- orthorhombic CaO6SrTi2 (Pmc2_1, No. 26): r2SCAN+rVV10 average volume per atom 11.5 Å^3/atom
- rhombohedral Mg3N2 (R-3c, No. 167), under uniaxial strain of +0.5% in the [0001] direction: PET-MAD-S 1.6+D3(BJ) (machine-learned potential) average volume per atom 11.8 Å^3/atom
- hexagonal AsBeK (P-6m2, No. 187): PET-MAD-S 1.6+D3(BJ) (machine-learned potential) K0 45 GPa
- CdPb3Sn2S6 (Pm): GGA-PBEsol average volume per atom 24.2 Å^3/atom
- Te2Se (R3m), -1% biaxial strain in the (0001) plane: r2SCAN+D3(BJ) ΔE vs. the undeformed cell 1.606 meV per atom, direction-averaged in-plane stress σip (positive for tension) -0.822 GPa
- tetragonal Fr2H3Rb (I4/mmm, No. 139): PET-MAD-S 1.6 (machine-learned potential) (remark: without LO-TO splitting) ω_max(Γ) 545 cm-1
- Ti3BC3 (P4/mmm): PET-OMAD-S (machine-learned potential) Voigt–Reuss–Hill shear modulus 121.0 GPa, isotropic Young's modulus in the Voigt–Reuss–Hill (VRH) scheme 305.0 GPa, single-crystal elastic constant C11 387.5 GPa, single-crystal elastic constant C12 152.6 GPa, single-crystal elastic constant C13 58.88 GPa, single-crystal elastic constant C33 605.4 GPa
- trigonal SeTe5Zr3 (P3m1, No. 156), biaxially strained by +1.6% in the (0001) plane, cell otherwise fixed: r2SCAN+D3(BJ) average nearest-neighbour interatomic distance 2.868 angstrom, minimum distance from Zr to its nearest neighbors 2.710 angstrom, longest center-to-vertex distance in the Zr coordination polyhedron 2.936 angstrom